DFT results

TiNb2Mo3 (Cmm2), +1.2% biaxial strain in the (100) plane by GGA-PBEsol → mean atomic volume 16 Å³/atom
RbKZnSn (P21/m) by HSE → mean atomic volume 38 Å³/atom
AuAgBr$_2$Cl$_2$ (P$\bar{1}$) by PET-MAD-S 1.6+D3(BJ) (machine-learned potential) → mean atomic volume 26 Å³/atom
AlIn$_2$Sb$_3$ (P3m1) by PET-MAD-S 1.6+D3(BJ) (machine-learned potential) → mean atomic volume 33 Å³/atom
ZnBeSi$_2$As$_4$ (I$\bar{4}$2m) by r²SCAN → mean atomic volume 20 Å³/atom
BiYNa$_2$O$_4$ (P2/m), at 7.5 GPa by r2SCAN+D3(BJ)-ATM → mean atomic volume 13 Å³/atom
InYCu4 (F-43m) by GGA-PBEsol → mean atomic volume 15 Å³/atom
AlGaO$_2$ (R$\bar{3}$m), -2.4% uniaxial strain along [1-100] by PET-MAD-S 1.6 (machine-learned potential) → mean atomic volume 10 Å³/atom
CoMn (Pmma), -0.5% biaxial strain in the (001) plane by PET-OMat-S (machine-learned potential) → mean atomic volume 10 Å³/atom
LiNa$_3$Cs$_2$AsP (Pm) by PBEsol+D3 → mean atomic volume 29 Å³/atom
ZnV$_5$ (Cmmm) by GGA-PBEsol → mean atomic volume 13 Å³/atom
LuYO$_3$ (Pnma) by CHGNet 0.3.0 (machine-learned potential) → mean atomic volume 14 Å³/atom